amorphous-phase InGaZnO4, Ga atom (bonded to 4 O; 3.63 Å from the defect) at interstitial H (charge +1; as a hydroxyl; nearest metals Ga at 2.6 Å, In at 2.6 Å, Zn at 2.6 Å, Zn at 2.9 Å and Ga at 3.2 Å); HSE06 on r2SCAN geometries (remark: such values missed their lab check; a learned potential made the glass; includes a lasting rearrangement of the glass); ⁷¹Ga quadrupole coupling constant (C_Q): -12.2 MHz